Q: What does r²SCAN+rVV10 give for a surface Mo atom (bonded to H and 10 Mo, and to C and Pt of the adsorbate; 0.1 Å above the adsorbate-free surface's top heavy atom) beside intact adsorbed Pt(MeCp)Me3 on clean Mo(110) (surface concentration Γ = 0.89 nm⁻²) (remark: partly dissociated, with a bond stretched by over 18%)?
A: The bond length Mo-H is 2.03 Å, the shortest bond length Mo-Mo is 2.68 Å, the longest bond length Mo-Mo is 3.34 Å, the bond length Mo-C (to the adsorbate) is 2.46 Å and the bond length Mo-Pt (to the adsorbate) is 2.69 Å.